Computed values

Crystal & Symmetry & Case & Method & Remark & Result & experimental value \\
\hline
YAlN2 & P4/mmm & - & DFT (PBE) & - & B0 173 GPa & - \\
B27 TiSi & - & uniaxial [010] strain of +2%, laterally clamped & DFT-LDA & - & mean NN distance 2.468 Å; minimum first-shell distance around Si 2.402 Å; d_max from Si to its first coordination shell 2.722 Å & - \\
SnCSi2Se8 & P3m1 & - & r2SCAN meta-GGA & doubtful: it includes the strain energy of another functional's geometry & formation enthalpy 0.4 eV per atom & - \\
N5 Nb2 Ti3 & R3̄m & - & SevenNet-0 (machine-learned potential) & - & GH 96.14 GPa; VRH Young's modulus 257.7 GPa; stiffness matrix element C11 400.9 GPa; stiffness matrix element C12 180.1 GPa; stiffness matrix element C13 234.3 GPa; stiffness matrix element C33 319.8 GPa & - \\
C2 V1 Zr1 & P4/mmm & - & DFT (PBEsol) & - & B0 259 GPa & - \\
Al1 Ga1 In2 O1 S5 & Cm & - & r2SCAN meta-GGA & - & average electron effective mass 0.19 m0 & - \\
Zn7SSe6 & Imm2 & - & DFT (PBEsol) & - & average electron effective mass 0.10 m0 & - \\
Cu1 Na3 O3 & P4₂/mnm & (110) in-plane biaxial strain of +0.75% & B3LYP & - & theoretical lowest direct bandgap 3.035 eV & - \\
Ga2 N1 P1 & R3m & uniaxial strain ε = -2.4% along [0001] & DFT-LDA & - & mean atomic volume 15 Å³ per atom & - \\
InAuAlAs3 & Cm & - & DFT (PBEsol) & - & formation enthalpy 0.0 eV per atom & - \\
Ba1 Fe2 P2 & I4/mmm & (100) in-plane biaxial strain of -3% & PW91 & - & theoretical band gap 0.0 eV & - \\
Co1 Fe1 & Cmmm & - & DFT (PBE) & - & cell length a 2.825 Å; b-axis lattice constant 4.034 Å; c 3.998 Å; calculated density 8.366 g/cm³; mean NN distance 2.448 Å; shortest distance between cobalt and a neighbouring atom 2.448 Å & Co1 Fe1 (wairauite, Pm-3m): density = 8.2 g/cm³ \\
As1 Nb1 P3 W1 & Cm & - & r2SCAN+rVV10 & doubtful: it includes the strain energy of another functional's geometry & formation enthalpy -0.5 eV per atom & - \\
SnS2O6 & Pa-3 & on the lattice of SnSe2O6 & mBJ & - & theoretical lowest direct bandgap 3.148 eV & - \\
I1 Sb1 Sn2 & P6̄m2 & - & PET-OMAD-S (machine-learned potential) & - & stiffness matrix element C44 22.80 GPa; ν_VRH 0.294; aggregate compressional wave velocity VP 2.985 km s⁻¹; shear sound speed (polycrystalline) 1.611 km s⁻¹; elastic Debye temperature θD 167.4 K & - \\
NiAl & P213 & - & DFT (PBEsol) & - & density of states within about 0.2 eV of the Fermi energy 0.292 states/eV per atom & - \\
Ag2 I2 Li2 O1 & I4/mmm & - & SevenNet-0 (machine-learned potential) & - & stiffness matrix element C11 62.07 GPa; stiffness matrix element C12 21.49 GPa; stiffness matrix element C13 15.76 GPa; stiffness matrix element C33 31.35 GPa; stiffness matrix element C44 -3.53 GPa & - \\
Au1 Cu3 Sn4 & C2/m & - & DFT (PBEsol) & - & minimum first-shell distance around Cu 2.493 Å; d_max from Cu to its first coordination shell 2.770 Å & - \\
Hg1 Mg2 S4 Zn1 & Cm & - & MACE-MPA-0 (machine-learned potential) & without LO-TO splitting & highest-frequency Γ mode without LO–TO splitting 351 1/cm & - \\
Pb1 S1 Se1 Sn1 & P6̄m2 & at 0.5 GPa & rev-vdW-DF2 & - & mean atomic volume 34 Å³ per atom & - \\
O4 Sn1 Zr1 & P3̄m1 & (0001) in-plane biaxial strain of -0.75% & GW (G0W0 from PBE) & - & theoretical band gap 3.8 eV & - \\
Al1 Ga4 In1 Sb6 & P3m1 & - & MACE-MPA-0 (machine-learned potential) & - & mean atomic volume 31 Å³ per atom & - \\
Al1 Ba2 Co2 & C2 & - & DFT (PBE) & - & mean atomic volume 25 Å³ per atom & - \\
Cu3 Mg1 O4 & P4̄3m & - & DFT (PBEsol) & - & density of states within about 0.2 eV of the Fermi energy 1.131 states/eV per atom; largest single-site spin moment (m_max) 0.000 μ_B & - \\